Calculated properties

Task: estimate the r2SCAN+rVV10//rev-vdW-DF2 result for the elementary step BHF2* + * → BF2* + H* on Rh(111) (remark: the same calculation in rev-vdW-DF2 missed its lab check; no saddle, as the path falls straight to the products; the slab's lower magnetic state isn't used; a reactant or product has no intact minimum).
Answer: highest energy on the proposed pathway, relative to the vapour-phase reactant -0.31 eV

Task: estimate the optB88-vdW//rev-vdW-DF2 result for the reaction O3* → O2* + O* on Ru(0001) precovered with 1.9 (Cp) per nm² (1.59 nm² cell) (remark: the same calculation in rev-vdW-DF2 missed its lab check on clean surfaces' barriers; no saddle, as the path falls straight to the products; a reactant or product has no intact minimum).
Answer: highest energy on the proposed pathway, relative to the vapour-phase reactant -3.89 eV

Task: estimate the RPBE//rev-vdW-DF2 result for the reaction MoF6* → MoF5* + F* on Mo(110) precovered with 10.7 H per nm² (1.12 nm² cell) (remark: the barrier may be too low, as DFT didn't follow the whole path; no saddle was found on the path; the top lies below the separated reactants or products).
Answer: highest energy on the proposed pathway, relative to the vapour-phase reactant -0.68 eV

Task: estimate the optB88-vdW//rev-vdW-DF2 result for the reaction Al(CH3CH(CH2)CH3)3* → Al(CH3CH(CH2)CH3)2* + CH3CH(CH2)CH3* on Al-terminated θ-CuAl2(001) precovered with 15.9 Al per nm² (1.83 nm² cell) (remark: the same calculation in rev-vdW-DF2 missed its lab check on clean surfaces' barriers; the surface itself rearranges; no saddle was found on the path).
Answer: highest energy on the proposed pathway, relative to the vapour-phase reactant -1.57 eV

Task: estimate the RPBE//rev-vdW-DF2 result for the reaction Si2H6* → SiH3SiH2* + H* on Si-terminated C54-TiSi2(111) precovered with 4.4 CH3CH(CH3)O per nm² (1.36 nm² cell) (remark: the layer has a lower arrangement that the search missed; the surface itself rearranges; counts from the reactant's rearranged layer; the top may be too high, as its layer is in a higher form than the reactant's; the search may have missed a lower arrangement of the layer; the barrier may be far too high, as the top wasn't joined to the reactant; no saddle, as the path falls straight to the products; further bonds break past the saddle).
Answer: highest energy on the proposed pathway, relative to the vapour-phase reactant 1.96 eV